1. the gas-phase dissociation AsO2Cl → AsOCl + O: r2SCAN-D4//ωB97X-D3(BJ) (remark: not checked against measurements) bond cleavage energy at 0 K 2.95 eV
2. a shorted capacitor of wurtzite Al0.75Y0.25N (0001) between N-ended TaN(111) electrodes, 8 cation planes thick, ordered alloy with zigzag chains of the rarer cation, rock-salt TaN strained to fit the film, abrupt single-domain model, at the interface that the polarization points away from: r2SCAN+rVV10 (remark: not checked against measurements; the electrode is strained by up to 7.8%; an electrode reconstructed) density of atomic contacts across the interface between film-side N and electrode-side Ta 10.7 per nm², length of the shortest contact between nitrogen in the film and tantalum in the electrode 2.04 angstrom, ⟨d⟩ of N(film)–Ta(electrode) contacts 2.12 angstrom, density of atomic contacts across the interface between film-side Y and electrode-side N 2.7 per nm², length of the shortest contact between yttrium in the film and nitrogen in the electrode 2.36 angstrom, ⟨d⟩ of Y(film)–N(electrode) contacts 2.36 angstrom
3. gas-phase dissociation SiMe2(OEt)⁺ → SiMe2⁺ + OEt: ωB97M-V//ωB97X-D3(BJ) (remark: not checked against measurements; a structure keeps a stray imaginary mode) reaction energy for dissociation at 0 K 5.56 eV
4. cyclo[C(CC)CCHCHCHCH]* → cyclo[C(CC)CCCHCHCH]* + H* on Ru(10-15): harmonic transition-state theory on r2SCAN+rVV10//rev-vdW-DF2 (remark: the same calculation in rev-vdW-DF2 missed its lab check on barriers) log10(k_f/s⁻¹) at 200 °C 7.5, log10(k_f/s⁻¹) at 300 °C 8.5, log10(k_f/s⁻¹) at 400 °C 9.2, log10 of the site-normalized backward rate constant in s⁻¹ at unit coverages, 300 °C 7.2
5. a 2-atom Rh cluster on chlorinated monoclinic HfO2(-111), with 2.3 terminal Cl and 6.9 bridging Cl per nm², lowest form found, including any reaction with the surface: rev-vdW-DF2 (remark: the same calculation in r2SCAN+rVV10 missed its lab check; may include a change of the surface itself; an atom lies within the surface; it reacts with the surface, and a lower structure may well be missing) cluster binding energy per atom vs. separated adatoms on the surface (positive = bound) 0.55 eV
6. amorphous In-Ga-Zn oxide (In:Ga:Zn = 4:2:3), random atom, defect-free: r2SCAN ΔSCF (remark: not checked against measurements; a learned potential made the glass) Ga 2p ⟨ΔE_b⟩ over 12 sites (zero at the mean Ga binding energy of the film without defects) -0.08 eV, ΔBE(Ga 2p) relative to the Ga mean in the defect-free film (min of 12 sites) -0.59 eV, highest Ga 2p core-level shift among 12 sites, relative to the mean Ga 2p binding energy of the defect-free film 0.28 eV, 1-sigma scatter of the gallium 2p core-electron binding energy shift (ΔCEBE) across 12 sites 0.26 eV, mean Ga 2p core-level binding-energy shift over the 9 sites bonded to 4 O (relative to the Ga mean in the defect-free film) -0.10 eV, mean Ga 2p core-level binding-energy shift over the 3 sites bonded to 5 O (relative to the Ga mean in the defect-free film) -0.02 eV
7. amorphous InGaZnO_x (In/Ga/Zn molar ratio 1/3/2), Zn atom (neighbours O at 1.88, 2.02, 2.09 and 2.09 Å; H at 1.77 Å; nearest metal Ga at 2.88 Å; 1.77 Å from the defect) at interstitial H (charge 0; as H on metal; nearest metals Zn at 1.8 Å, Ga at 2.4 Å, Ga at 2.6 Å, Ga at 3.1 Å and Ga at 3.3 Å): HSE06 on r2SCAN geometries (remark: a learned potential made the glass; the isotropic part lacks core polarization; this form is never the stable one in HSE06) contact hyperfine coupling to the Zn-67 nucleus -42.6 MHz, principal ⁶⁷Zn HFCC (smallest in magnitude) -22.3 MHz, ⁶⁷Zn hyperfine principal value (intermediate in magnitude) -48.3 MHz, ⁶⁷Zn hyperfine principal value (largest in magnitude) -57.1 MHz
8. gas-phase dissociative ionization e⁻ + CoMe(CO)2 → Co(CO)2⁺ + CH3 + 2 e⁻: B2GP-PLYP-D3(BJ)//ωB97X-D3(BJ) (remark: not checked against measurements) thermochemical threshold at 0 K 8.68 eV
9. bare monoclinic WO3(001), ordered monolayer of the carboxylic acid C13H26O2 (R-COOH → RCOO* + H*, R = dodecyl, H* on a surface anion), 3.69 molecules per nm², 2 per cell: r2SCAN+rVV10 on rev-vdW-DF2 geometries (remark: this kind of calculation missed its lab check; such changes were mostly too negative; protons moved, so the layer isn't quite the equation's product) coating-induced vacuum level shift without band bending -1.96 eV
10. hydroxylated tetragonal SrTiO3(001), SrO-ended, with 3.3 OH that bridge two Sr and 3.3 lattice OH per nm², band of the O-H stretch of hydrogen-bonded OH bonded to two Sr and Ti (4 modes per cell), 1.2 nm² cell: DFT (PBEsol) (remark: such values missed their lab check in r2SCAN+rVV10; the real surface's full reconstruction is left out) intensity-weighted mean harmonic frequency 2470 cm-1
11. the gas-phase dissociative ionization e⁻ + IrClBr3 → IrClBr2 + Br⁺ + 2 e⁻: PBE0-D3(BJ)//ωB97X-D3(BJ) (remark: not checked against measurements; a ground state's spin is unsure) thermochemical threshold at 0 K 13.60 eV
12. low-density non-crystalline InGaZnO4 (mass density 5.24 g/cm³), O atom (bonded to 3 In at 2.00 to 2.15 Å), pristine structure from quench run 1: r2SCAN meta-GGA (remark: such values missed their lab check; a learned potential made the glass) electric quadrupole coupling constant C_Q of the O-17 nucleus -4.83 MHz, η (EFG) 0.69
13. bcc W(001) / 4 atomic planes of rock-salt TiN(001) / bcc W(001) junction, layers bottom-up, max. strain 2.9%, close-packed directions parallel: DFT (PBEsol) (remark: the same calculation in r2SCAN missed its lab check; an idealized interface) thermodynamic work of adhesion, upper tungsten on TiN 5.66 J/m2
14. single adsorbed Cu atom on Cu(111) surface-alloyed with Sn to 25% of the top layer: r2SCAN+rVV10 (remark: the added element's arrangement is assumed) shortest adatom–Cu bond length at the global-minimum site 2.36 angstrom, height above the topmost atom of the clean surface at the most stable adsorption site 1.09 angstrom, net Bader charge at the lowest-energy adsorption site 0.05 e, adatom local spin magnetic moment, magnitude, by Hirshfeld analysis at the energetically most favourable site 0.00 Bohr magnetons
15. diamond cubic Si (space group Fd-3m), interstitial Hf, charge 0, spin 1, about C3v symmetry, nucleus: Si with 4 Si at 2.31 to 2.46 Å and 1 Hf at 2.52 Å, 2.52 Å from the atom with the most spin, mean of 3 alike: r2SCAN on HSE06 geometries (remark: the ground state is unsure; sensitive to the k-mesh) spin density integrated over the atom's Voronoi cell 0.047 electrons
16. rutile tin dioxide (space group #136), V_Sn-V_O pair, energetically preferred configuration in each charge state: r2SCAN meta-GGA (remark: not checked against measurements) lowest of the three principal elastic dipole components, charge -2, Fermi level pinned to the VBM (positive = lattice dilation) 2.6 eV, intermediate principal value of the force dipole tensor (elastic dipole, positive for dilation of the crystal) in the -2 charge state, E_F at the valence band top 5.4 eV, highest principal component of the elastic dipole tensor, P_max (charge state -2, Fermi level at the valence band maximum, positive for expansion of the host) 14.6 eV
17. AlN (wurtzite), Ca content 4.17% and Si content 4.17% of cation sites, relaxed lattice parameters and positions (zero stress), one Al44Ca2Si2N48 SQS, no configurational averaging: HSE06 hybrid DFT √(C_33^D/ρ) 10.88 km/s
18. Hg3Tl (space group #221): r2SCAN + Boltzmann transport with electron-phonon scattering (remark: this method missed its lab check; the phonons aren't converged) ρ_ph(295 K) 32.4 uOhm cm, EMFP at 295 K (ρλ product / phonon-limited resistivity) 4.41 nm
19. a-SiOCN (11 at.% H, Si40O40N18C10H14 supercell), reaction Si-N + H2O → Si-OH + H-N of one molecule with one Si-N bond, single site selected for low E_TS, d(Si–N) = 1.68 Å, attacked Si bonded to 3 O + 1 N, leaving N to 1 H + 2 Si at θ = 118°, 125° from this bond: r2SCAN+rVV10 (remark: this method missed its lab check on reaction energies; the glass is a bond-switching model; the attacked bond doesn't fully break) E(product) − E(empty glass) − E(free molecule) -1.09 eV
20. alpha-quartz silica, F_O-As_Si pair, energetically preferred configuration in each charge state: DD-r2SCAN (remark: the pair may not be bound; not checked against measurements) lowest of the three principal elastic dipole components, charge +2, Fermi level pinned to the VBM (positive = lattice dilation) -9.6 eV, intermediate principal value of the force dipole tensor (elastic dipole, positive for dilation of the crystal) in the +2 charge state, E_F at the valence band top -2.3 eV, highest principal component of the elastic dipole tensor, P_max (charge state +2, Fermi level at the valence band maximum, positive for expansion of the host) 0.8 eV
21. zinc-blende AlP (space group F-43m), B on Al's site: HSE06 hybrid DFT only thermodynamically stable charge state 0.00 e
22. CH2* + O* → CH* + OH* on Ir(111): harmonic transition-state theory on RPBE//rev-vdW-DF2 log10 of the forward rate constant in s⁻¹ at 200 °C, per site at unit coverages 1.2, log10 of the forward rate constant in s⁻¹ at 300 °C, per site at unit coverages 3.3, log10 of the forward rate constant in s⁻¹ at 400 °C, per site at unit coverages 4.8, log10 of the site-normalized backward rate constant in s⁻¹ at unit coverages, 300 °C -0.7
23. the reaction CH3CCHC* → CH3C* + CHC* on Ni/Si-terminated NiSi(111): optB88-vdW//rev-vdW-DF2 (remark: the same calculation in rev-vdW-DF2 missed its lab check) activation barrier relative to the adsorbed reactant 1.99 eV
24. bimolecular surface step ScBr2(ad) + Al(CH3CH(CH2)CH3)3Br(ad) → Sc(CH3CH(CH2)CH3)Br2(ad) + Al(CH3CH(CH2)CH3)2Br(ad) on the Al/Sc-terminated (111) facet of Al3Sc: rev-vdW-DF2 (remark: this method missed its lab check; the saddle is only one stage's, and another may be higher; DFT didn't follow the whole path) activation barrier with respect to the separately adsorbed reactants 0.63 eV
25. substrate-free ZrO2 film 6 cation layers thick, cut parallel to the (010) plane of the antipolar Pbca crystal, top and bottom surfaces each with 2 H2O added per 51 Å², Miller indices of the 10.1 × 5.3 × 5.1 Å cell: r2SCAN+rVV10 (remark: not checked against measurements; sensitive to the arrangement of H; the k-mesh can miss a band edge) energy from the valence band maximum to the vacuum level (average of both surfaces) 7.09 eV, depth of the conduction band minimum below the vacuum level, averaged over both faces 2.85 eV, theoretical bandgap (counting any surface states) 4.2 eV
26. benzene adsorbed on hydroxylated α-Al2O3(0001), with 15.3 bridging OH per nm², associative (non-dissociative) adsorption at 0.73 nm⁻²: r2SCAN+rVV10 (remark: not checked against measurements) adsorbate binding energy E_b (more negative = stronger binding) -0.48 eV
27. surface reaction AlH(CH3)2I(ads) + TaI4(ads) → Ta(CH3)I4(ads) + AlH(CH3)I(ads) on Al-terminated Al3Ta(110): rev-vdW-DF2 (remark: this method missed its lab check; a lower path, on which other bonds change too, may exist; no saddle, as the path falls straight to the products) maximum energy along the proposed reaction path, relative to the separately adsorbed reactants 1.55 eV
28. amorphous In-Ga-Zn oxide (In:Ga:Zn = 10:1:1), H atom (neighbours In at 1.83 Å (which has 4 O), In at 1.94 Å (4 O); nearest O at 2.66 and 2.75 Å) at an O vacancy holding one H (charge +1; as H on metal; the missing O was bonded to 3 In; nearest metals In at 2.0 Å, In at 2.3 Å, In at 2.4 Å, In at 3.1 Å and In at 3.6 Å): r2SCAN meta-GGA (remark: such values missed their lab check, which had only other elements; a learned potential made the glass) nuclear quadrupole coupling constant C_Q of ²H 0.064 MHz, η (EFG) 0.31
29. oxygen vacancy (V_O) close to the interface between amorphous SiO2 and amorphous InGaZnO4 (model 2), 3.2 Å into the a-InGaZnO4 from interface 1: TASK (remark: one site in one model; the glass itself may hold the carrier; a nearby site is lower; a lower state of another sort isn't counted; a lower structure may be missing; the same calculation in HSE06 missed its lab check) thermodynamic transition level ε(+2/0) relative to the valence band maximum of amorphous InGaZnO4 1.52 eV
30. the gas-phase reaction SiH2(NEt2)2 → Si(NEt2)2 + H2: ωB97M(2)//PBE0-D3(BJ) (remark: the same calculation in ωB97M-V missed its lab check) Δ‡H at 298 K (one step) 304.1 kJ/mol
31. the gas-phase dissociative electron attachment e⁻ + As(SH)3 → As(SH)2⁻ + SH: CCSD(T)//ωB97X-D3(BJ) (remark: not checked against measurements) thermochemical threshold at 0 K 0.65 eV
32. c-boron nitride, H_i, charge 0, spin 1/2, about C3v symmetry, nucleus: B with 4 N at 1.52 to 1.57 Å, 3.04 Å from the atom with the most spin, mean of 3 alike: HSE06 hybrid DFT ¹¹B quadrupolar coupling constant C_Q 0.25 MHz, quadrupole asymmetry parameter 0.89, spin density integrated over the atom's Voronoi cell 0.001 electrons, site-projected net spin of s character (PAW sphere) -0.001 electrons, integrated p spin density inside the atomic PAW sphere -0.002 electrons